DFT results

RPBE ΔSCF on r2SCAN+rVV10 geometries run on uncovered (0001) face of ruthenium, surface Ru atom (bonded to H and 9 Ru, and to Si of the adsorbate; 0.1 Å above the adsorbate-free surface's top heavy atom; one of 6 alike) beside reacted trisilylamine (split into H6NSi3 (on Ru) and 3 × H (on Ru)), adsorbed at a surface density of 0.99 × 10¹⁴ per cm² (remark: its lab check passed, but had no case like this; other products may be lower) finished: core-level Ru 3d5/2 binding energy (from the Fermi level, calibrated to one measured line) = 279.66 eV, core-level Ru 3d5/2 binding-energy shift (relative to the substrate's own line) = -0.33 eV
r2SCAN ΔSCF on r2SCAN+rVV10 geometries run on clean RuAl(110), surface Ru atom (bonded to 6 Al and 4 Ru, and to Cl and Mo of the adsorbate; 0.3 Å above the adsorbate-free surface's top heavy atom) beside reacted MoO2Cl2 (split into Cl2MoO (on Al and Ru) and O (on Al and Ru)), adsorbed at a surface density of 1.00 × 10¹⁴ per cm² (remark: its lab check passed, but had no case like this; its calibration, in a metal, may not carry over; other products may be lower) finished: core-level Ru 3d5/2 binding energy (from the Fermi level, calibrated to one measured line) = 279.17 eV